Simulation summary

GaAl₃PAs₃ [P3m1, No. 156], neutral Vac_Ga defect, 32-atom cell by r²SCAN (remark: doubtful: the moment doesn't fit the electron count, so bands are partly filled on this k-mesh) → total spin magnetic moment of the cell 1.115 μ_B, largest local magnetic moment (spin contribution) 0.279 μ_B
alpha-rhombohedral boron, Fe_B defect (6-fold site), 1 in 48 by SCAN+rVV10 → total spin magnetic moment of the cell 1 μ_B, largest local magnetic moment (spin contribution) 0.727 μ_B
chalcopyrite AgAlS2 [I-42d], Ti substituting for Ag, 1 in 10 by r2SCAN+D3(BJ)-ATM → total spin magnetic moment of the cell 2.926 μ_B, largest local magnetic moment (spin contribution) 1.783 μ_B
2H-barium nickelate [P6₃/mmc, No. 194], Rh_Ni defect, 1 in 6 by r2SCAN+rVV10 → total spin magnetic moment of the cell 1 μ_B, largest local magnetic moment (spin contribution) 0.603 μ_B
InAl3P2As2 [P-4m2], Be substituting for Al (next to 2 As and 2 P), 1 in 12 by optB86b-vdW (remark: doubtful) → total spin magnetic moment of the cell 0.278 μ_B, largest local magnetic moment (spin contribution) 0.031 μ_B
CsK₂Br₃ [P3̄m1, No. 164], S_Br defect (next to 6 K), 1 in 12 by r2SCAN+rVV10 → total spin magnetic moment of the cell 1 μ_B, largest local magnetic moment (spin contribution) 0.858 μ_B
dicalcium aluminate (Ca₂Al₂O₅) [Ima2, No. 46], Bi_Ca defect, 1 in 8 by LDA → total spin magnetic moment of the cell 1 μ_B, largest local magnetic moment (spin contribution) 0.228 μ_B
chalcopyrite CuGaS2 [I-42d], Na substituting for Ga, 1 in 8 by SOGGA (remark: doubtful: the moment doesn't fit the electron count, so bands are partly filled on this k-mesh) → total spin magnetic moment of the cell 0.545 μ_B, largest local magnetic moment (spin contribution) 0.041 μ_B